Simulation summary

| Formula | Symmetry | Case | Theory | Remark | Result |
|---|---|---|---|---|---|
| orthorhombic Mo5W3 | Fmmm | - | HSE06 | - | energy of formation 0.01 eV/atom |
| Sr3GeN3 | R-3 | - | PET-MAD-S 1.6 (machine-learned potential) | - | shear modulus (Hill average) 39.45 GPa; Young's modulus (Hill average) 99.37 GPa; elastic constant C11 134.7 GPa; elastic constant C12 41.46 GPa; elastic constant C13 49.16 GPa; elastic constant C33 83.50 GPa |
| rhombohedral AuNaICl | R3m | - | PBEsol | - | lowest optical phonon at the zone centre (negative if imaginary) 49.28 cm⁻¹; mean electronic relative permittivity 3.278; long-wavelength refractive index (mean over directions) 1.810; birefringence (extraordinary less ordinary index) 0.380 |
| monoclinic CdMg2Ba3O6 | C2 | - | r2SCAN | doubtful | hole mass (harmonic mean over directions) 5.553 m_e |
| BaCuAs2 | Cmcm | -1.5% biaxial strain in the (001) plane | HSE12 | - | theoretical band gap 0.00 eV |
| PbTe | P63/mmc | +1.2% biaxial strain in the (11-20) plane | TM | - | energy relative to the unstrained cell 1.812 meV/atom; mean in-plane stress, positive in tension 0.720 GPa |
| trigonal SnHf2Se6 | P-3m1 | +1% equibiaxial strain in (0001) | rVV10 | - | volume 26.7 Å³/atom |
| tetragonal Sn3Ge5 | P-4m2 | -0.75% equibiaxial strain in (110) | r2SCAN | - | lowest optical phonon at the zone centre (negative if imaginary) 51.95 cm⁻¹ |